* [PtCl₄(OH)₂]²⁻ dianion in the aqueous phase, octahedral coordination, spin singlet: ωB97M-V/SMD//B3LYP-D4 with no outer waters intrinsic atomic orbital charge on Pt 1.37 e, mean intrinsic atomic orbital charge per Cl ligand -0.56 e, mean intrinsic atomic orbital charge per hydroxide ligand -0.56 e, intrinsic atomic orbital charge on the most positive H 0.373 e
* [Pt(OH)₄]²⁻ dianion in the aqueous phase, square planar, S = 0: ωB97M-V/SMD//B3LYP-D4 with no outer waters intrinsic atomic orbital charge on Pt 0.78 e, mean intrinsic atomic orbital charge per hydroxide ligand -0.69 e, intrinsic atomic orbital charge on the most positive H 0.364 e
* [Pt(C₃H₄N₂)(OH)(H₂O)₂]+ (solvent: water), square planar, singlet, ligand bound by 1 ring N, protonated at ring N; ligand, in any protonation state: pyrazole: ωB97M-V/SMD//B3LYP-D4 with no outer waters intrinsic atomic orbital charge on Pt 0.86 e, intrinsic atomic orbital charge on the pyrazole ligand 0.29 e, mean intrinsic atomic orbital charge per water ligand 0.20 e, intrinsic atomic orbital charge on the hydroxide ligand -0.55 e, intrinsic atomic orbital charge on the most positive H 0.451 e